First-principles data

When substitutional phosphorus on the nitrogen site (PN) in H-phase Ti2AlN (1 out of 8) is calculated with r²SCAN, the lattice parameter along the a axis is 3.026 Å, the c-axis lattice parameter is 13.67 Å, the mean dopant–neighbour distance over the 6 closest atoms is 2.252 Å and the per-atom volume change ΔV/V_0 is 3.608 %. When the (100) surface of Rh2 Si1 in Pnma, no. 62 (thickness t = 10.7 Å) is calculated with r²SCAN, the mean nearest-neighbour distance is 2.418 Å, the separation of the film's two opposite outermost atomic planes is 10.24 Å and the shortest interatomic distance is 2.378 Å.